Na2ZnV2O7 (P-421m) / HSE06 hybrid DFT / calculated band gap: 4.89 eV
AgAlSeS (I2_12_12_1, No. 24) / HSE06+D3 / formation energy: -0.79 eV per atom
C15 LuIr2 / r2SCAN meta-GGA / magnetic moment: 0.00 μB per atom
hexagonal potassium hexafluorogermanate (P6_3mc, No. 186) / r2SCAN+rVV10 / magnetic moment: 0.00 μB per atom